Relaxed structures from a DFT study of Li on Ga's site in GaP (F-43m)

They can include metastable forms, forms that only their symmetry keeps from distorting, and reference structures, such as a clean host or a free molecule. Many lattices were held, and may come from another functional. Learned potentials proposed many of the starting structures, and made any amorphous part.

A supercell with the defect (107 Ga, 1 Li and 108 P atoms, charge -2), relaxed in r2SCAN:
216
Lattice="0 0 16.3558 0 16.3559 0 -16.3559 0 0" pbc="T T T"
Ga -10.924 0 -0.001
Ga -5.432 0 0
Ga -13.652 2.704 0.049
Ga -8.178 2.723 0
Ga 0 5.432 0
Ga -10.9 5.456 0.004
Ga -13.633 8.179 0
Ga -8.178 8.178 -0.001
Ga -2.723 8.178 0
Ga -5.455 10.9 0.004
Ga -0.001 10.924 -0.001
Ga -8.178 13.633 0
Ga -2.703 13.653 0.049
Li -16.351 16.354 0.002
P -15.001 1.359 1.355
P -9.545 1.362 1.362
P -4.071 1.361 1.362
P -12.255 4.101 1.36
P -6.813 4.088 1.364
P -1.361 4.072 1.362
P -14.994 6.812 1.362
P -9.537 6.82 1.365
P -4.088 6.813 1.364
P -12.269 9.544 1.363
P -6.82 9.537 1.364
P -1.362 9.545 1.362
P -14.997 12.286 1.36
P -9.544 12.269 1.363
P -4.101 12.255 1.359
P -12.286 14.997 1.36
P -6.812 14.994 1.362
P -1.358 15.002 1.354
Ga -8.178 0 2.723
Ga -13.654 0.051 2.702
Ga -16.307 2.704 2.704
Ga -10.91 2.727 2.727
Ga -5.438 2.713 2.714
Ga -13.629 5.446 2.727
Ga -8.176 5.45 2.725
Ga -2.713 5.438 2.713
Ga -10.907 8.18 2.724
Ga -5.45 8.176 2.725
Ga 0 8.178 2.723
Ga -13.644 10.92 2.712
Ga -8.18 10.907 2.724
Ga -2.727 10.91 2.727
Ga -10.92 13.644 2.712
Ga -5.446 13.629 2.727
Ga -0.051 13.655 2.702
Ga -2.703 16.307 2.703
P -12.256 1.36 4.1
P -6.814 1.364 4.088
P -1.361 1.362 4.071
P -14.996 4.102 4.101
P -9.539 4.09 4.09
P -4.086 4.086 4.086
P -12.266 6.817 4.09
P -6.814 6.814 4.089
P -1.364 6.814 4.088
P -14.993 9.544 4.087
P -9.543 9.543 4.089
P -4.09 9.539 4.09
P -12.271 12.271 4.085
P -6.817 12.266 4.09
P -1.36 12.256 4.1
P -14.997 14.996 4.07
P -9.544 14.993 4.087
P -4.101 14.996 4.1
Ga -0.001 0.001 5.432
Ga -13.629 2.727 5.446
Ga -8.176 2.725 5.449
Ga -2.714 2.714 5.438
Ga -5.447 5.447 5.447
Ga -13.631 8.18 5.449
Ga -2.725 8.176 5.449
Ga -10.91 10.91 5.446
Ga -13.644 13.644 5.436
Ga -8.18 13.631 5.449
Ga -2.727 13.629 5.446
Ga -10.901 0.005 5.455
Ga -16.352 5.456 5.456
Ga -10.905 5.451 5.451
Ga -8.178 8.178 5.45
Ga -5.451 10.905 5.451
Ga -0.005 10.901 5.455
Ga -5.455 16.352 5.455
P -14.994 1.362 6.811
P -9.536 1.365 6.819
P -4.088 1.364 6.813
P -12.266 4.09 6.817
P -6.814 4.089 6.814
P -1.364 4.088 6.813
P -14.991 6.82 6.819
P -9.541 6.815 6.815
P -4.089 6.814 6.814
P -12.267 9.543 6.813
P -6.815 9.541 6.815
P -1.365 9.537 6.819
P -14.993 12.269 6.812
P -9.543 12.267 6.813
P -4.09 12.266 6.817
P -12.269 14.993 6.812
P -6.82 14.991 6.819
P -1.362 14.994 6.811
Ga -13.633 0 8.178
Ga -8.178 0 8.178
Ga -2.723 0 8.178
Ga -10.906 2.725 8.179
Ga -5.449 2.725 8.177
Ga 0 2.723 8.178
Ga -13.631 5.45 8.179
Ga -2.725 5.449 8.177
Ga -8.178 5.45 8.178
Ga -10.906 8.178 8.178
Ga -5.45 8.178 8.178
Ga -0.001 8.178 8.178
Ga -13.631 10.907 8.176
Ga -8.178 10.906 8.178
Ga -2.725 10.906 8.179
Ga -10.907 13.631 8.176
Ga -5.45 13.631 8.179
Ga 0 13.633 8.178
P -12.268 1.364 9.542
P -6.819 1.364 9.537
P -1.362 1.362 9.545
P -14.992 4.088 9.543
P -9.542 4.089 9.542
P -4.089 4.089 9.54
P -12.267 6.814 9.542
P -6.815 6.815 9.541
P -1.364 6.819 9.537
P -14.991 9.537 9.536
P -9.541 9.541 9.54
P -4.089 9.542 9.542
P -12.266 12.266 9.539
P -6.814 12.266 9.542
P -1.364 12.268 9.542
P -14.994 14.994 9.544
P -9.537 14.991 9.536
P -4.088 14.992 9.543
Ga -5.454 0.004 10.901
Ga 0 0 10.924
Ga -13.642 2.713 10.918
Ga -8.179 2.725 10.907
Ga -2.726 2.726 10.911
Ga -10.909 5.447 10.909
Ga -5.451 5.451 10.905
Ga -0.004 5.454 10.901
Ga -13.631 8.176 10.906
Ga -8.178 8.178 10.905
Ga -2.725 8.179 10.907
Ga -16.352 10.9 10.9
Ga -10.905 10.905 10.904
Ga -5.447 10.909 10.909
Ga -13.629 13.629 10.91
Ga -8.176 13.631 10.906
Ga -2.713 13.642 10.918
Ga -10.9 16.352 10.9
P -14.995 1.361 12.284
P -9.543 1.364 12.268
P -4.099 1.358 12.257
P -12.27 4.086 12.27
P -6.816 4.089 12.267
P -1.358 4.099 12.257
P -14.992 6.813 12.268
P -9.542 6.814 12.267
P -4.089 6.816 12.267
P -12.266 9.539 12.266
P -6.814 9.542 12.267
P -1.364 9.543 12.268
P -14.996 12.255 12.254
P -9.539 12.266 12.266
P -4.086 12.27 12.27
P -12.255 14.996 12.255
P -6.813 14.992 12.268
P -1.361 14.995 12.284
Ga -8.178 0 13.633
Ga -10.918 2.713 13.642
Ga -5.444 2.726 13.63
Ga -13.642 5.438 13.642
Ga -8.179 5.449 13.631
Ga -2.726 5.444 13.63
Ga -10.906 8.176 13.63
Ga -5.449 8.179 13.631
Ga 0 8.178 13.633
Ga -13.629 10.91 13.629
Ga -8.176 10.906 13.631
Ga -2.713 10.918 13.642
Ga -10.91 13.629 13.629
Ga -5.438 13.642 13.642
Ga -2.701 0.048 13.655
Ga -0.048 2.701 13.655
Ga -16.307 13.652 13.652
Ga -13.653 16.307 13.652
P -12.285 1.361 14.994
P -6.811 1.362 14.994
P -1.353 1.353 15.003
P -14.995 4.072 14.995
P -9.543 4.088 14.992
P -4.099 4.099 14.997
P -12.268 6.814 14.992
P -6.819 6.819 14.992
P -1.362 6.811 14.994
P -14.994 9.545 14.993
P -9.537 9.537 14.991
P -4.088 9.543 14.992
P -12.256 12.256 14.996
P -6.814 12.268 14.992
P -1.361 12.285 14.994
P -15.001 15.001 14.997
P -9.545 14.994 14.993
P -4.072 14.995 14.995
Ga -2.701 2.701 16.308
Ga -13.655 13.655 16.305
Ga -5.455 5.455 16.352
Ga -10.901 10.901 16.351
